Relaxed structures from a DFT study of interstitial Ru in GaAlSb2 (P-4m2)

They can include metastable forms and reference structures, such as a clean host or a free molecule. Learned potentials proposed many of the starting structures, and made any amorphous part.

A periodic cell (Al12Ga12RuSb24, charge -2), relaxed in r2SCAN+rVV10:
49
Lattice="-4.3383 -8.6766 -6.1288 4.3383 -8.6766 6.1288 -8.6766 4.3383 6.1288" pbc="T T T"
Al -6.554 -6.528 -3.088
Sb -2.193 -13.023 -1.576
Sb -6.623 -8.699 -1.567
Sb -2.225 -8.702 -1.595
Sb -6.6 -4.366 -1.547
Sb -2.217 -4.346 -1.545
Ga -4.416 -8.701 -0.11
Ga -4.408 -4.364 -0.063
Ga -0.052 -13.043 -0.027
Ga -0.103 -8.667 0.009
Ga -0.026 -4.359 -0.008
Ga -8.711 -8.611 0.118
Ga -8.689 -4.452 0.134
Sb -4.365 -6.542 1.396
Sb -0.035 -15.208 1.496
Sb -0.105 -10.875 1.495
Sb -4.398 -10.837 1.469
Sb -0.045 -6.506 1.543
Sb -8.648 -2.162 1.504
Sb -4.396 -2.215 1.495
Sb -0.016 -2.182 1.509
Sb -8.437 -6.537 1.725
Al -2.281 -10.896 3.032
Al -10.78 -6.527 2.964
Al -2.256 -6.496 3.026
Al -10.85 -2.164 3.022
Al -2.23 -2.156 2.996
Al -6.522 -10.883 3.071
Al 2.029 -10.851 3.073
Al -6.529 -2.17 3.095
Al -5.253 -6.515 3.925
Sb -2.059 -8.749 4.492
Sb -2.123 -4.254 4.534
Sb -6.464 -13.029 4.636
Sb -6.573 -8.733 4.595
Sb 2.16 -8.686 4.604
Sb -6.617 -4.321 4.614
Sb -6.494 -0.007 4.634
Ru -3.32 -6.522 5.338
Ga -4.376 -8.696 6.106
Ga 0.001 -8.702 6.129
Ga -4.431 -4.368 6.131
Ga -0.005 -4.341 6.088
Sb -0.065 -6.512 7.623
Sb -4.317 -2.214 7.637
Sb -4.434 -6.531 7.82
Al -2.205 -6.516 9.235
Al -6.504 -2.197 9.162
Ga -4.331 -4.365 12.23

A periodic cell (Al12Ga12RuSb24, charge -2, atomic moments summing to 1.2 μB), relaxed in r2SCAN+rVV10:
49
Lattice="-4.3383 -8.6766 -6.1288 4.3383 -8.6766 6.1288 -8.6766 4.3383 6.1288" pbc="T T T"
Al -6.543 -6.523 -3.068
Sb -2.186 -13.023 -1.559
Sb -6.627 -8.716 -1.568
Sb -2.227 -8.715 -1.579
Sb -6.58 -4.331 -1.56
Sb -2.191 -4.345 -1.55
Ga -4.425 -8.698 -0.119
Ga -4.391 -4.351 -0.087
Ga -0.038 -13.052 -0.026
Ga -4.306 -12.998 0.005
Ga -0.113 -8.64 0.024
Ga -0.034 -4.37 0.018
Ga -8.712 -8.643 0.123
Ga -8.662 -4.423 0.132
Sb -4.404 -6.53 1.369
Sb -0.024 -15.202 1.519
Sb -0.038 -10.867 1.483
Sb -4.368 -10.81 1.492
Sb -4.368 -2.245 1.529
Sb 0.017 -2.177 1.505
Sb -8.683 -2.113 1.483
Sb -0.106 -6.506 1.61
Sb -8.423 -6.54 1.697
Al -6.546 -10.939 3.016
Al -2.215 -10.845 3.017
Al -10.752 -6.534 2.968
Al -10.844 -2.179 3.042
Al -2.182 -2.188 3.005
Al 2.11 -10.846 3.062
Al -2.367 -6.487 3.08
Al 2.144 -6.534 3.059
Al -6.553 -2.13 3.055
Al -5.306 -6.518 3.914
Sb -6.656 -8.768 4.474
Sb -6.714 -4.302 4.522
Sb -6.439 -13.014 4.648
Sb -2.06 -8.768 4.609
Sb 2.189 -8.689 4.617
Sb -2.12 -4.218 4.647
Sb -6.505 -0.031 4.664
Ru -3.392 -6.519 5.346
Ga -4.455 -8.721 5.948
Ga -4.505 -4.345 5.984
Ga -8.641 -13.026 6.108
Ga 0.047 -8.735 6.172
Sb -0.033 -6.522 7.642
Sb -4.375 -2.271 7.627
Sb -4.333 -6.542 7.806
Al -2.151 -6.524 9.287

A periodic cell (Al12Ga12RuSb24, charge -4), relaxed in r2SCAN+rVV10 with forces of up to 0.11 eV/Å left:
49
Lattice="-4.3383 -8.6766 -6.1288 4.3383 -8.6766 6.1288 -8.6766 4.3383 6.1288" pbc="T T T"
Al -6.53 -6.517 -3.07
Sb -2.162 -13.032 -1.553
Sb -6.64 -8.722 -1.594
Sb -2.247 -8.703 -1.599
Sb -6.563 -4.326 -1.57
Sb -2.191 -4.321 -1.56
Ga -4.442 -8.708 -0.14
Ga -4.381 -4.365 -0.088
Ga -4.264 -12.982 0.028
Ga -0.159 -8.617 0.044
Ga -0.012 -4.365 0.001
Ga -8.706 -8.703 0.135
Ga -8.624 -4.397 0.153
Sb -4.408 -6.546 1.337
Sb -8.659 -2.049 1.412
Sb 0 -15.188 1.521
Sb -4.329 -10.791 1.525
Sb -0.041 -10.849 1.511
Sb -0.01 -2.173 1.509
Sb -0.125 -6.474 1.62
Sb -4.356 -2.288 1.58
Sb -8.458 -6.561 1.673
Al -6.561 -10.989 2.972
Al -10.775 -6.541 2.968
Al -10.798 -2.153 3.021
Al -6.579 -2.121 3.048
Al -2.202 -10.78 3.097
Al 2.157 -10.818 3.054
Al 2.153 -6.544 3.059
Al -2.396 -6.438 3.095
Al -2.179 -2.253 3.071
Al -5.355 -6.522 3.873
Sb -6.71 -8.807 4.38
Sb -6.805 -4.295 4.498
Sb -1.962 -8.675 4.603
Sb 2.204 -8.687 4.643
Sb -6.394 -13.002 4.663
Sb -2.095 -4.236 4.731
Sb -6.473 -0.031 4.657
Ru -3.474 -6.513 5.284
Ga -4.504 -8.644 5.848
Ga -4.623 -4.489 6.011
Ga -8.611 -13.015 6.105
Ga -8.679 -8.693 6.104
Ga 0.076 -8.759 6.227
Sb -4.387 -2.352 7.583
Sb -0.032 -6.514 7.662
Sb -4.302 -6.614 7.87
Al -2.154 -6.51 9.32

A periodic cell (Al12Ga12RuSb24, charge -3, atomic moments summing to 0.5 μB), relaxed in r2SCAN+rVV10:
49
Lattice="-4.3383 -8.6766 -6.1288 4.3383 -8.6766 6.1288 -8.6766 4.3383 6.1288" pbc="T T T"
Al -6.554 -6.525 -3.085
Sb -2.18 -13.029 -1.572
Sb -6.632 -8.705 -1.579
Sb -2.23 -8.705 -1.595
Sb -6.586 -4.355 -1.554
Sb -2.205 -4.337 -1.553
Ga -4.425 -8.696 -0.126
Ga -4.394 -4.37 -0.075
Ga -4.311 -12.994 -0.018
Ga -0.038 -13.042 -0.022
Ga -0.117 -8.643 0.022
Ga -0.019 -4.361 -0.004
Ga -8.711 -8.644 0.125
Ga -8.669 -4.43 0.14
Sb -4.384 -6.543 1.375
Sb -0.025 -15.202 1.51
Sb -0.083 -10.865 1.5
Sb -4.372 -10.812 1.49
Sb -4.381 -2.252 1.535
Sb -0.009 -2.173 1.504
Sb -8.653 -2.116 1.469
Sb -0.08 -6.493 1.577
Sb -8.442 -6.545 1.703
Al -6.541 -10.915 3.035
Al -10.776 -6.534 2.965
Al -10.831 -2.163 3.022
Al -2.206 -2.19 3.024
Al -2.251 -10.855 3.057
Al 2.07 -10.836 3.071
Al -2.315 -6.477 3.063
Al -6.554 -2.154 3.083
Al -5.287 -6.522 3.913
Sb -6.625 -8.765 4.526
Sb -2.017 -8.73 4.536
Sb -6.436 -13.018 4.635
Sb 2.177 -8.684 4.624
Sb -6.687 -4.314 4.569
Sb -2.103 -4.242 4.602
Sb -6.487 -0.014 4.64
Ru -3.374 -6.52 5.319
Ga -4.42 -8.664 6.016
Ga -8.64 -13.025 6.096
Ga -4.494 -4.423 6.075
Ga 0.028 -8.737 6.169
Sb -0.056 -6.515 7.627
Sb -4.344 -2.27 7.612
Sb -4.394 -6.558 7.845
Al -6.513 -2.203 9.169
Al -2.188 -6.515 9.26

A periodic cell (Al12Ga12RuSb24, charge -1, atomic moments summing to 0.7 μB), relaxed in r2SCAN+rVV10:
49
Lattice="-4.3383 -8.6766 -6.1288 4.3383 -8.6766 6.1288 -8.6766 4.3383 6.1288" pbc="T T T"
Al -6.545 -6.527 -3.079
Al -2.19 -6.517 -3.09
Sb -2.196 -13.015 -1.566
Sb -6.617 -8.709 -1.559
Sb -2.224 -8.709 -1.579
Sb -2.203 -4.352 -1.549
Sb -6.593 -4.347 -1.55
Ga -4.416 -8.703 -0.102
Ga -4.399 -4.347 -0.077
Ga -0.053 -13.048 -0.023
Ga -0.103 -8.659 0.015
Ga -0.042 -4.361 0.008
Ga -8.71 -8.612 0.113
Ga -8.684 -4.446 0.123
Sb -4.376 -6.529 1.395
Sb -0.035 -15.211 1.502
Sb -0.064 -10.872 1.482
Sb -4.394 -10.834 1.471
Sb -8.676 -2.164 1.524
Sb -4.388 -2.216 1.495
Sb 0.009 -2.183 1.508
Sb -0.063 -6.51 1.576
Sb -8.42 -6.534 1.716
Al -2.249 -10.893 2.992
Al -10.758 -6.524 2.967
Al -2.293 -6.512 3.041
Al -2.207 -2.155 2.973
Al -6.522 -10.902 3.057
Al 2.067 -10.855 3.062
Al 2.154 -6.528 3.056
Al -6.531 -2.15 3.078
Al -5.271 -6.51 3.925
Sb -6.467 -13.031 4.64
Sb -2.109 -8.797 4.572
Sb -6.601 -8.734 4.555
Sb 2.166 -8.69 4.6
Sb -6.642 -4.311 4.58
Sb -2.147 -4.229 4.582
Sb -6.512 -0.017 4.655
Ru -3.327 -6.518 5.35
Ga -4.411 -8.759 6.047
Ga 0.014 -8.71 6.136
Ga -4.443 -4.288 6.056
Ga 0.003 -4.34 6.105
Ga -8.67 4.311 6.105
Sb -0.041 -6.52 7.628
Sb -4.345 -2.21 7.66
Sb -4.381 -6.52 7.771
Al -2.17 -6.525 9.246

A periodic cell (Al12Ga12RuSb24, charge -1, atomic moments summing to 1.8 μB), relaxed in r2SCAN+rVV10 with forces of up to 0.12 eV/Å left:
49
Lattice="-4.3383 -8.6766 -6.1288 4.3383 -8.6766 6.1288 -8.6766 4.3383 6.1288" pbc="T T T"
Al -6.529 -6.523 -3.06
Sb -2.18 -13.03 -1.567
Sb -6.631 -8.718 -1.558
Sb -2.234 -8.706 -1.587
Sb -2.193 -4.351 -1.555
Sb -6.585 -4.329 -1.552
Ga -4.426 -8.711 -0.126
Ga -4.391 -4.339 -0.098
Ga -4.271 -13.012 0.028
Ga -0.054 -13.047 -0.015
Ga -0.125 -8.642 0.008
Ga -12.986 -4.365 0
Ga -0.044 -4.36 0.01
Ga -8.715 -8.629 0.122
Ga -8.668 -4.424 0.131
Sb -4.442 -6.53 1.339
Sb -0.024 -15.202 1.517
Sb -0.051 -10.854 1.485
Sb -4.378 -10.81 1.499
Sb -4.368 -2.25 1.531
Sb 0.012 -2.192 1.524
Sb -8.67 -2.111 1.477
Sb -0.086 -6.508 1.587
Sb -8.429 -6.534 1.707
Al -6.55 -10.936 3.036
Al -2.225 -10.848 3.027
Al -10.756 -6.532 2.975
Al -2.383 -6.515 2.986
Al -10.843 -2.174 3.028
Al -2.193 -2.186 3.022
Al 2.092 -10.85 3.062
Al 2.151 -6.548 3.053
Al -6.549 -2.123 3.059
Al -5.293 -6.513 3.894
Sb -6.673 -8.74 4.482
Sb -6.721 -4.313 4.514
Sb -2.032 -8.733 4.622
Sb 2.201 -8.695 4.618
Sb -2.072 -4.284 4.633
Sb -6.451 -13.023 4.66
Sb -6.513 -0.024 4.67
Ru -3.345 -6.519 5.32
Ga -4.502 -8.671 5.99
Ga -4.536 -4.377 5.998
Ga 0.081 -8.728 6.19
Sb -4.362 -2.263 7.617
Sb -0.014 -6.525 7.658
Sb -4.333 -6.521 7.816
Al -2.137 -6.523 9.287

A periodic cell (Al12Ga12RuSb24, charge +2), relaxed in r2SCAN+rVV10 with forces of up to 0.12 eV/Å left:
49
Lattice="-4.3383 -8.6766 -6.1288 4.3383 -8.6766 6.1288 -8.6766 4.3383 6.1288" pbc="T T T"
Al -2.236 -6.559 -3.063
Al -6.468 -6.511 -3.042
Sb -2.148 -13.036 -1.493
Sb -6.543 -8.695 -1.522
Sb -2.177 -8.703 -1.486
Sb -2.231 -4.356 -1.525
Sb -6.507 -4.315 -1.493
Ga -4.315 -12.938 0.021
Ga -4.359 -8.641 0.002
Ga 0.01 -8.642 0.019
Ga -0.002 -0.086 0.01
Ga -4.348 -4.356 0.067
Ga -8.716 -4.319 0.055
Sb -0.024 -15.253 1.5
Sb -0.037 -10.871 1.534
Sb -8.653 -6.52 1.52
Sb -0.016 -6.478 1.501
Sb -4.336 -2.066 1.495
Sb -4.367 -10.783 1.564
Sb -4.333 -6.506 1.584
Sb -8.717 -2.174 1.576
Sb 0.035 -2.205 1.561
Al -2.186 -10.858 3.063
Al -6.544 -10.844 3.094
Al -10.797 -6.53 3.086
Al -6.52 -6.508 3.1
Al -2.122 -6.518 3.078
Al 2.132 -6.514 3.05
Al -6.528 -2.189 3.058
Al -2.144 -2.205 3.058
Sb -6.517 -13.025 4.601
Ru 0.001 -10.909 4.55
Sb -6.48 -8.678 4.624
Sb 2.131 -8.731 4.593
Sb -2.166 -4.356 4.633
Sb -6.505 -4.342 4.616
Sb -6.511 -0.017 4.591
Sb -2.08 -8.703 4.659
Ga -4.346 -4.337 6.144
Ga -8.682 0.028 6.114
Ga -4.364 -0.023 6.148
Ga -8.644 -8.746 6.152
Ga -4.319 -8.729 6.159
Ga 0.052 -8.514 6.215
Sb -4.325 -6.521 7.643
Sb 0.02 -6.386 7.722
Sb -4.357 -2.186 7.672
Al -6.51 -6.564 9.151
Al -2.178 -6.518 9.215

A periodic cell (Al12Ga12RuSb24, charge +1, atomic moments summing to 0.9 μB), relaxed in r2SCAN+rVV10 with forces of up to 0.25 eV/Å left:
49
Lattice="-4.3383 -8.6766 -6.1288 4.3383 -8.6766 6.1288 -8.6766 4.3383 6.1288" pbc="T T T"
Al -6.458 -6.481 -3.082
Sb -6.429 -8.662 -1.572
Sb -6.451 -4.318 -1.552
Sb -2.074 -12.961 -1.544
Sb -2.053 -8.693 -1.539
Sb -2.109 -4.353 -1.532
Ga -8.64 -4.283 -0.069
Ga -4.285 -12.951 -0.008
Ga -4.273 -8.691 -0.018
Ga -4.291 -4.317 -0.02
Ga 0.036 -12.99 0.081
Sb -8.645 -6.487 1.397
Sb -8.653 -2.119 1.431
Sb 0.064 -15.198 1.532
Sb -4.317 -10.814 1.533
Sb -4.278 -6.497 1.486
Sb 0.077 -6.485 1.511
Sb 0.045 -2.172 1.491
Sb -4.297 -2.146 1.491
Sb 0.038 -10.821 1.597
Al -6.528 -10.816 3.012
Al -10.774 -6.491 2.959
Al -6.501 -6.487 2.959
Al -2.11 -6.487 3.029
Al -10.751 -2.168 3.031
Al -6.501 -2.133 2.978
Al -2.128 -2.147 3.029
Al -2.166 -10.815 3.084
Ru -8.653 -6.502 4.399
Sb -6.485 -4.333 4.527
Sb -6.446 0.021 4.542
Sb -6.488 -12.975 4.562
Sb -6.556 -8.627 4.56
Sb -2.158 -8.633 4.582
Sb 2.202 -8.646 4.599
Sb -2.105 -4.316 4.555
Ga -8.635 -13.003 6.109
Ga -4.343 -8.59 6.088
Ga 0.015 -8.646 6.109
Ga -4.287 -4.361 6.077
Ga -8.597 -0.003 6.092
Ga -4.271 -0.015 6.056
Ga -8.59 -4.348 6.167
Sb -4.3 -6.474 7.645
Sb 0.069 -6.472 7.611
Sb -4.312 -2.171 7.566
Al -6.436 -6.496 9.219
Al -2.102 -6.465 9.151
Al -6.42 -2.147 9.165

A periodic cell (Al12Ga12RuSb24, charge -1, atomic moments summing to 1 μB), relaxed in r2SCAN+rVV10 with forces of up to 0.16 eV/Å left:
49
Lattice="-4.3383 -8.6766 -6.1288 4.3383 -8.6766 6.1288 -8.6766 4.3383 6.1288" pbc="T T T"
Al -2.231 -6.528 -3.113
Al -6.499 -6.415 -3.044
Sb -2.199 -8.732 -1.699
Sb -6.498 -4.15 -1.652
Sb -2.195 -13.051 -1.621
Sb -6.545 -8.69 -1.633
Sb -2.219 -4.356 -1.596
Ga -0.06 -13.019 -0.054
Ga -4.41 -8.692 -0.136
Ga -0.06 -4.408 -0.062
Ga -8.629 -4.334 -0.068
Ga -4.38 -4.346 -0.057
Ru -2.226 -8.665 1.155
Sb -0.042 -6.59 1.439
Sb -8.633 -6.53 1.448
Sb -4.32 -6.54 1.449
Sb -0.015 -2.227 1.446
Sb -0.048 -15.19 1.465
Sb -4.348 -10.82 1.462
Sb -0.061 -10.835 1.458
Sb -4.297 -2.231 1.549
Sb -8.712 -2.226 1.553
Al -10.833 -6.567 2.943
Al -6.497 -10.821 3.047
Al -2.196 -10.421 3.032
Al -2.188 -6.908 3.031
Al -6.469 -6.556 3.017
Al -6.501 -2.178 3.042
Al 2.068 -10.814 3.066
Al -2.133 -2.271 3.065
Sb -2.147 -4.524 4.476
Sb -6.458 -4.369 4.541
Sb -6.51 -13 4.585
Sb -6.507 -8.676 4.619
Sb 2.105 -8.675 4.62
Sb -6.523 -0.015 4.579
Sb -2.188 -8.664 4.975
Ga -8.668 -4.385 5.964
Ga -4.272 -4.373 6.073
Ga -0.019 -4.336 6.061
Ga -4.335 -0.032 6.087
Ga -4.436 -8.679 6.296
Ga 0.062 -8.663 6.311
Sb -4.329 -2.203 7.607
Sb -4.407 -6.461 7.71
Sb 0.013 -6.438 7.699
Al -6.547 -2.232 9.125
Al -2.192 -6.5 9.196
Ga -4.361 -4.361 12.222

A periodic cell (Al12Ga12RuSb24, charge -1, atomic moments summing to 0.9 μB), relaxed in r2SCAN+rVV10 with forces of up to 0.18 eV/Å left:
49
Lattice="-4.3383 -8.6766 -6.1288 4.3383 -8.6766 6.1288 -8.6766 4.3383 6.1288" pbc="T T T"
Al -2.22 -10.885 -3.136
Al -2.211 -6.512 -3.106
Al -6.481 -6.481 -2.945
Sb -2.216 -13.07 -1.626
Sb -2.204 -8.711 -1.612
Sb -2.219 -4.331 -1.593
Sb -6.489 -8.711 -1.527
Sb -6.519 -4.272 -1.502
Ga -0.054 -13.051 -0.076
Ga -0.053 -4.358 -0.057
Ga -4.326 -8.771 -0.012
Ga -8.71 -4.326 0.001
Ga -4.347 -4.291 -0.003
Sb -4.32 -10.99 1.438
Sb -0.031 -10.861 1.424
Sb -0.018 -6.552 1.391
Sb -4.344 -6.534 1.433
Sb -4.337 -2.059 1.43
Sb -0.069 -15.166 1.514
Sb -8.685 -6.518 1.495
Sb -8.692 -2.155 1.513
Sb -0.044 -2.183 1.451
Al -2.177 -6.507 2.944
Al -6.475 -10.865 3.011
Al -2.174 -10.827 3.012
Al 2.102 -10.834 3.007
Al -6.489 -6.526 3.01
Al -6.485 -2.156 3.012
Al -2.191 -2.167 3.015
Ru -0.056 -6.525 4.258
Sb -2.208 -8.633 4.531
Sb 2.11 -8.648 4.521
Sb -6.479 -4.351 4.526
Sb -2.182 -4.365 4.519
Sb -6.575 -12.971 4.639
Sb -6.51 -8.69 4.552
Sb -6.538 -0.02 4.6
Ga -8.684 -4.375 6.004
Ga -4.341 -8.655 6.117
Ga 4.235 -8.644 6.12
Ga -0.047 -8.427 6.116
Ga -0.039 -4.622 6.104
Ga -4.319 -4.356 6.089
Ga -4.341 -0.009 6.1
Sb -4.362 -6.496 7.65
Sb -4.319 -2.182 7.606
Sb -0.041 -6.517 7.926
Al -6.531 -2.189 9.066
Al -2.271 -6.489 9.303

A periodic cell (Al12Ga12RuSb24, charge -1, atomic moments summing to 1 μB), relaxed in r2SCAN+rVV10:
49
Lattice="-4.3383 -8.6766 -6.1288 4.3383 -8.6766 6.1288 -8.6766 4.3383 6.1288" pbc="T T T"
Al -6.472 -6.535 -3.066
Al -2.167 -10.494 -3.034
Sb -2.152 -12.851 -1.595
Sb -2.128 -4.526 -1.613
Sb -6.435 -4.346 -1.555
Sb -6.493 -8.661 -1.477
Sb -2.184 -8.672 -1.147
Ga -8.634 -4.375 -0.14
Ga -4.286 -12.995 -0.015
Ga -0.023 -12.978 -0.012
Ga -4.251 -4.359 -0.02
Ga -4.419 -8.649 0.197
Ga 0.062 -8.627 0.201
Ru -10.819 -4.445 1.185
Sb 0.017 -15.175 1.497
Sb -8.723 -6.502 1.487
Sb -8.696 -2.249 1.474
Sb -4.306 -2.185 1.512
Sb 0.022 -2.122 1.501
Sb -4.366 -10.872 1.586
Sb 0.05 -10.864 1.589
Sb -4.394 -6.44 1.623
Sb 0.021 -6.41 1.604
Al -10.847 -2.578 3.034
Al -6.524 -2.215 3.032
Al -6.558 -10.85 3.056
Al -2.157 -10.83 3.076
Al -6.603 -6.457 3.096
Al -2.179 -6.481 3.108
Al 2.188 -6.43 3.119
Al -2.131 -2.127 3.081
Sb -6.518 -13.053 4.471
Sb -6.514 -0.02 4.543
Sb -6.548 -8.673 4.568
Sb -2.173 -8.672 4.622
Sb 2.164 -8.69 4.551
Sb -2.156 -4.304 4.625
Sb -6.561 -4.319 4.652
Ga -4.392 -8.736 6.101
Ga 0.021 -8.69 6.124
Ga -4.351 -4.352 6.129
Ga -8.677 0.032 6.098
Ga -4.38 -0.001 6.11
Sb -4.349 -6.555 7.609
Sb 0.047 -6.516 7.624
Sb -4.372 -2.171 7.631
Al -2.157 -6.549 9.113
Al -6.459 -6.605 9.241
Ga -4.365 -4.305 12.183

A periodic cell (Al12Ga12RuSb24, charge -1, atomic moments summing to 1 μB), relaxed in r2SCAN+rVV10 with forces of up to 0.15 eV/Å left:
49
Lattice="-4.3383 -8.6766 -6.1288 4.3383 -8.6766 6.1288 -8.6766 4.3383 6.1288" pbc="T T T"
Al -2.186 -10.764 -3.027
Al -2.196 -6.61 -3.049
Al -6.524 -6.516 -3.034
Sb -2.168 -12.967 -1.524
Sb -6.527 -8.663 -1.476
Sb -2.172 -4.407 -1.525
Sb -6.543 -4.34 -1.489
Sb -2.168 -8.679 -1.442
Ga -4.332 -13.014 0.009
Ga -0.005 -13.009 0.016
Ga -8.763 -4.358 -0.034
Ga -12.957 -4.329 0.003
Ga -4.338 -4.336 0.011
Ga -0.008 -4.319 0.02
Ga -4.346 -8.663 0.058
Ga -0.011 -8.654 0.096
Sb -0.009 -15.178 1.544
Sb -4.363 -10.852 1.539
Sb -8.733 -6.513 1.527
Ru -10.864 -4.368 1.511
Sb -8.733 -2.196 1.514
Sb -4.351 -2.173 1.538
Sb 0.009 -10.86 1.572
Sb -4.38 -6.476 1.565
Sb 0.005 -6.467 1.583
Sb -0.003 -2.148 1.552
Al -6.552 -10.843 3.024
Al -2.19 -10.852 3.085
Al 2.178 -10.887 3.103
Al -6.565 -6.469 3.084
Al -2.191 -6.493 3.09
Al 2.17 -6.492 3.115
Al -6.554 -2.203 3.062
Al -2.178 -2.137 3.102
Sb -6.537 -13.03 4.501
Sb -6.551 -8.679 4.564
Sb -2.17 -8.676 4.614
Sb 2.208 -8.694 4.617
Sb -6.55 -4.33 4.645
Sb -2.177 -4.325 4.622
Sb -6.554 -0.009 4.561
Ga -4.387 -8.714 6.091
Ga 0.019 -8.693 6.131
Ga -4.359 -4.349 6.135
Ga -4.407 0.009 6.109
Sb -4.376 -6.546 7.617
Sb 0 -6.522 7.642
Sb -4.388 -2.164 7.629
Al -2.198 -6.535 9.134

A periodic cell (Al24Ga24RuSb48, charge +2), relaxed in r2SCAN+rVV10:
97
Lattice="8.6766 0 -12.2576 4.3383 13.0149 -6.1288 8.6766 4.3383 12.2576" pbc="T T T"
Al 10.834 10.883 -15.301
Sb 10.851 8.695 -13.787
Sb 10.796 13.023 -13.757
Sb 15.181 13.02 -13.809
Ga 8.705 4.35 -12.285
Ga 13.012 8.668 -12.26
Ga 12.966 13.02 -12.274
Sb 8.699 2.145 -10.74
Sb 8.686 6.501 -10.74
Sb 13.018 6.5 -10.724
Sb 13.033 10.846 -10.749
Sb 8.663 10.851 -10.726
Sb 17.336 15.184 -10.749
Al 6.501 2.147 -9.177
Al 10.853 2.196 -9.175
Al 10.843 6.523 -9.189
Al 6.504 10.827 -9.171
Al 10.849 10.839 -9.218
Al 15.191 10.854 -9.188
Al 15.183 15.183 -9.188
Sb 6.51 4.329 -7.657
Sb 6.505 8.645 -7.682
Sb 15.185 8.68 -7.652
Sb 10.892 13.016 -7.684
Sb 10.852 4.353 -7.648
Sb 10.842 8.696 -7.64
Sb 6.495 13.024 -7.613
Sb 15.184 13.019 -7.649
Ga 4.365 8.678 -6.154
Ga 8.642 8.671 -6.15
Ga 8.741 13.02 -6.179
Ga 8.673 4.348 -6.135
Ga 13.027 4.341 -6.129
Ga 13.018 8.679 -6.13
Ga 13.032 13.018 -6.107
Ga 17.348 13.016 -6.123
Sb 4.323 2.18 -4.597
Sb 8.69 2.175 -4.618
Sb 4.339 6.524 -4.61
Sb 8.672 6.517 -4.601
Sb 13.005 6.51 -4.615
Sb 12.999 10.841 -4.603
Sb 17.329 10.848 -4.612
Sb 4.357 10.883 -4.61
Sb 8.651 10.88 -4.606
Ru 6.512 13.02 -4.567
Sb 13.007 15.193 -4.606
Sb 17.355 15.184 -4.608
Al 6.507 2.183 -3.085
Al 6.5 6.503 -3.062
Al 10.846 6.517 -3.068
Al 15.177 6.523 -3.082
Al 15.174 10.844 -3.054
Al 19.506 10.887 -3.097
Al 15.183 15.189 -3.061
Al 6.504 10.827 -3.038
Al 10.848 10.88 -3.038
Al 10.856 15.164 -3.04
Sb 15.121 4.339 -1.559
Sb 2.165 4.379 -1.559
Sb 6.505 4.33 -1.513
Sb 10.835 4.346 -1.532
Sb 6.514 8.667 -1.511
Sb 10.836 8.687 -1.535
Sb 15.185 8.668 -1.515
Sb 10.892 13.024 -1.493
Sb 15.188 13.02 -1.528
Ga 8.679 4.345 0.003
Ga 12.984 4.342 0.015
Ga 17.268 4.345 -0.049
Ga 4.303 4.354 -0.027
Ga 8.69 8.681 0.012
Ga 13.01 8.688 -0.01
Ga 8.718 13.019 -0.016
Ga 13.059 13.023 0.035
Ga 17.348 13.019 -0.008
Sb 4.325 2.147 1.517
Sb 8.686 6.511 1.524
Sb 13.026 6.521 1.511
Sb 13.005 10.843 1.523
Sb 8.673 10.86 1.517
Sb 13.021 15.203 1.536
Al 15.181 10.814 3.038
Al 10.837 15.167 3.046
Al 6.519 6.513 3.063
Al 10.858 6.516 3.062
Al 10.846 10.863 3.069
Sb 6.501 4.34 4.594
Sb 10.83 4.346 4.595
Sb 10.834 8.685 4.596
Sb 10.844 13.03 4.62
Ga 8.673 4.337 6.12
Ga 12.964 4.347 6.148
Ga 8.678 8.677 6.132
Ga 12.999 8.687 6.115
Sb 8.672 6.499 7.65
Al 10.834 6.539 9.204
